Simulation summary

Sc2ZnGeO6 (space group R3), F replacing O (4-fold site), dopant: F, 4.17% / GGA-PBE / cell parameter a: 5.248 angstrom / c: 14.61 angstrom / average nearest-neighbor distance at the 4-coordinate dopant site: 2.315 angstrom / lattice volume change on a per-atom basis: 0.624 %
romarchite (tin(II) oxide), neutral native Sn interstitial, simulation box of 32 atoms / DFT-LDA / D(E) averaged from about 0.4 eV below to about 0.4 eV above EF: 0.163 states/eV per atom
rhenium ruthenium boride ReRuB4 (space group P-6m2), Cu replacing Ru, 1/4 substitution / DFT-LDA / D(E) averaged from about 0.4 eV below to about 0.4 eV above EF: 0.208 states/eV per atom
elemental iron (space group Fm-3m) / GGA-PBE (remark: doubtful) / largest on-site spin moment: 0.001 μB; vs measured: Fe (γ (fcc), Fm-3m): ordered moment = 0.7 μB (for Fe, approximate, metastable γ-Fe at low temperature)